Simulation summary

Calculations on lanthanum copper telluride (La2CuTe) (Cmcm) with r2SCAN+rVV10 yield a states at Fermi level with spin-orbit coupling of 0.63 per eV per atom.
With r2SCAN, we obtain for cesium magnesium scandium sulfide (CsMgScS3) (Cmcm) a r2SCAN gap without the coupling of 2.51 eV.
With r2SCAN+rVV10, we obtain for cesium neptunium tin telluride (Cs3NpSn2Te6) (C2/m) a states at Fermi level with spin-orbit coupling of 0.41 per eV per atom.
Calculations on PbPa2MoO8 (Cmmm) with r2SCAN shifted to the HSE06 gap yield a calculated onset above band gap of 0.11 eV, an onset of direct absorption at 10 per μm of 3.04 eV, a direct absorption at 589 nm of 0.51 per μm and an efficiency of an ideal solar cell 0.5 μm thick by direct absorption of 9.8 %.